Compound, Space group, Theory, Hole effective mass at 19° from [1−11] [mₑ]
C28H26Mn2N4O10, No. 2, r2SCAN+rVV10, 17